Calculated properties

formula	space group	system	theory	remark	result	experiment
monoclinic Sb4STe5	C2/m, no. 12	-	r²SCAN+D3(BJ)	-	average volume per atom 31 Å³/atom	-
monoclinic Si7C5	Pm, no. 6	neutral Li interstitial, supercell of 24 atoms, under carbon-rich conditions	PET-OMAD-S (machine-learned potential)	-	ΔE_f 0.5 eV	-
chalcopyrite AgGaSe2	I-42d	Br substituting for Se, 1 in 16	HSE06 hybrid DFT	-	calculated largest energy gap near the Fermi level 1.238 eV; calculated energy gap between occupied and unoccupied states 0.000 eV	undoped AgGaSe2 (chalcopyrite, I-42d): band gap = 1.8 eV (298 K, direct)
MgAlGaSnAs4	I-4	-	r²SCAN+D3(BJ)	doubtful: it includes the strain energy of another functional's geometry	formation energy referenced to the I-42m phases of MgGa2SnAs4 and MgAl2SnAs4 0.978 meV atom⁻¹	-
monoclinic Ba2MnO3	C2/c, no. 15	Sr substituting for Ba (site 2 of 2), on 1 of 8 sublattice sites	r2SCAN meta-GGA	not the ground state	net μ_spin per cell 20 μ_B; highest spin magnetic moment among all atomic sites 4.020 μ_B	-
monoclinic Rb2AgCl7	C2/m, no. 12	(100)-oriented surface, 10.0-Å-thick slab	r²SCAN+rVV10	-	CBM depth below vacuum 5.4 eV	-
Fe2Co3Pt4	C2/m	(001) surface, 7.5 Å film	PBEsol+SOC	-	vacuum work function 4.6 eV	-
Ca2Pt4Zn3Sn	P-4m2	-	r2SCAN meta-GGA	-	density of electronic states g(E) within roughly 0.4 eV on either side of the Fermi level 0.348 states/eV per atom	-